Within DFT-PBE, ZrTa (010) [Cmmm] (t_film = 9.5 Å) (remark: doubtful: it includes the strain energy of another functional's geometry) is found to have a surface energy of 1.58 J/m².